DFT results

crystal; case; theory; remark; z(outermost O) − z(outermost cations) in the film (z pointing outward) [Å]
a shorted capacitor of polar (Pca21) ZrO2 (001) between Ti-ended TiN(111) electrodes; 8 cation planes thick, rock-salt TiN strained to fit the film, abrupt single-domain model, polarization counted from cubic fluorite, with 1/2 O removed and 1/2 F added for each outermost cation at its top interface, polarized away from the top interface, at the interface that the polarization points away from; r2SCAN+rVV10; not checked against measurements; 1.76